Simulation summary

* YCoIrB2 (I-4m2): r²SCAN density 9.26 g/cm³, cohesive energy 6.32 eV/atom, states at Fermi level 0.291 per eV per atom